DFT results

VWSi4 (Cmmm), (010)-oriented surface, 7.8 Å film
functional: LDA (VWN)
density of states within about 0.2 eV of the Fermi energy: 0.639 states/eV per atom

Zr2CN (C2/m)
functional: DFT (PBE)
remark: doubtful: it includes the strain energy of another functional's geometry
ΔHf: -1.23 eV atom⁻¹

Na2AgBi3S6 (P-1), neutral Vac(Bi) (site 1 of 2), 24-atom cell, from the pure elements
functional: DFT (PBE)
E_form: 2.87 eV

LuF3 (P-3c1), neutral Vac(F) (next to 6 F and 3 Lu), 24-atom cell, F-rich
functional: DFT (PBE)
E_form: 6.04 eV

Cs6O2ICl (P-6m2), (11-20)-oriented surface, 16.2 Å film
functional: rev-vdW-DF2
electron affinity χ: 1.59 eV

L21 LuCu2In, Zn(In), 1 in 8
functional: DFT (PBE)
remark: doubtful
density of states within about 0.4 eV of the Fermi energy: 0.367 states/eV per atom

InI (C2/c), Zn(In), 1 in 14
functional: PET-MAD-S 1.6 (machine-learned potential)
ΔE_sub: 1.07 eV

Mn2PAs (Pmc2_1), (010)-oriented surface, 5.9 Å film
functional: PET-OMat-S (machine-learned potential)
surface energy per unit area: 1.76 J/m2

zinc-blende GaN (F-43m), (110) surface, 11.1 Å film
functional: DFT-LDA
ionisation energy: 6.13 eV
experimental value: GaN (P63mc): ionisation energy = 7.5 eV (p-type; sum of electron affinity and band gap)

Mo4S5Te2Se (Pm)
functional: PBE+D3(BJ)
ΔHf: -0.77 eV atom⁻¹

Cu4OSe (P-43m), (110)-oriented surface, 9.9 Å film
functional: hybrid DFT (HSE06)
theoretical min. direct gap: 0.710 eV

Bi2InSbTe6 (Pm)
functional: PET-OMat-S+D3(BJ) (machine-learned potential)
remark: without LO-TO splitting
highest-frequency Γ mode without LO–TO splitting: 154 1/cm

CoSbS (P2_13), neutral S(Sb), 24-atom cell, from the pure elements
functional: RPBE
remark: doubtful: it includes the strain energy of another functional's geometry
E_form: -0.07 eV

HfZrO4 (I41/a), (110) surface, 7.1 Å film
functional: HSE06@PBE
theoretical min. direct gap: 5.642 eV

Nb2WMo3 (Cmm2)
functional: PET-OMat-S (machine-learned potential)
compression modulus: 226 GPa

W2Mo2GeSi7 (Pm), neutral Ge(Mo) (site 2 of 2), 24-atom cell
functional: DFT (PBE)
density of states within about 0.4 eV of the Fermi energy: 0.298 states/eV per atom

CoRu (R-3m), (11-20)-oriented surface, 9.0 Å film
functional: DFT (PBEsol)
surface energy per unit area: 3.01 J/m2

Be2Zn6S6TeSe (Pm)
functional: DFT (PBEsol)
a-axis lattice constant: 6.558 Å
unit-cell edge length b: 3.790 Å
c lattice constant: 12.65 Å

YLuTaNbO8 (P2)
functional: MACE-MPA-0 (machine-learned potential)
G_VRH: 57.68 GPa
Young's modulus (Voigt–Reuss–Hill average): 150.1 GPa
max. Γ phonon freq. (computed cell): 772.5 1/cm
E_mix (ref. Lu2TaNbO8 and Y2TaNbO8, both P2): 2.758 meV atom⁻¹
ν_VRH: 0.301
longitudinal wave velocity of the polycrystalline aggregate: 5.228 km/s

Zr2Ti3N5 (R-3m), P(N) (site 3 of 3), 6.67% P
functional: DFT (PBEsol)
a-axis lattice constant: 3.121 Å
c lattice constant: 38.08 Å
average of the 6 shortest interatomic distances from the doping site: 2.400 Å
ΔV/V (per-atom volumes): 3.840 %

CdV2O6 (C2/m), (010)-oriented surface, 7.2 Å film
functional: DFT (r2SCAN)
electron affinity χ: 4.66 eV

CoNiAs2 (P-3m1), (11-20)-oriented surface, 3.6 Å film
functional: DFT (PBEsol)
remark: doubtful: it includes the strain energy of another functional's geometry
surface energy per unit area: 0.96 J/m2

Al5InP3As3 (Cm)
functional: hybrid DFT (HSE06)
theoretical maximum gap around the Fermi energy: 1.944 eV
theoretical HOMO-LUMO energy gap ΔEHL: 1.944 eV

NaCl-type TlI, (001)-oriented surface, 14.2 Å film
functional: SCAN
remark: doubtful: it includes the strain energy of another functional's geometry
surface energy per unit area: 0.09 J/m2